First-principles data

| compound | case | method | remark | highest zone-center phonon [cm⁻¹] |
|---|---|---|---|---|
| GaP | sheet | PBE | without LO-TO splitting | 428 |